Computed values

ScPtAuCu (Pmmm) (+0.75% biaxial strain in the (001) plane) was studied in LDA, where its density of states within about 0.2 eV of the Fermi level equals 0.705 states/eV per atom and its mean Fermi velocity equals 3.673 10⁵ m/s.
Within HSE06, TiCuFeAl (F-43m) is found to have a density of states within about 0.2 eV of the Fermi level of 0.571 states/eV per atom, a mean Fermi velocity of 4.267 10⁵ m/s, a shear modulus (Hill average) of 65.85 GPa, a Young's modulus (Hill average) of 174.9 GPa, an elastic constant C11 of 202.7 GPa and an elastic constant C12 of 153.1 GPa.
WCo2 (C2/m) (P = 12 GPa) was studied in r2SCAN, where its density of states within about 0.2 eV of the Fermi level equals 0.967 states/eV per atom.
Ti4WIn3 (P4/mmm) was studied in r2SCAN, where its density of states within about 0.2 eV of the Fermi level equals 0.727 states/eV per atom.
Within HSE06, Sn3NbN (Pm-3m) is found to have a density of states within about 0.2 eV of the Fermi level of 0.440 states/eV per atom.
AuCu3Sn4 (C2/m) (-2.4% equibiaxial strain in (100), other strain components zero) was studied in LDA, where its density of states within about 0.2 eV of the Fermi level equals 0.308 states/eV per atom.
1T-titanium(IV) telluride ((11-20)-plane biaxial strain: -2%) was studied in LDA, where its density of states within about 0.2 eV of the Fermi level equals 0.505 states/eV per atom and its mean Fermi velocity equals 4.118 10⁵ m/s.
FePt8 (I4/mmm) was studied in PBEsol, where its density of states within about 0.2 eV of the Fermi level equals 0.969 states/eV per atom, its spin polarisation near the Fermi level equals -4.01 % and its largest spin moment on one atom equals 3.218 μB.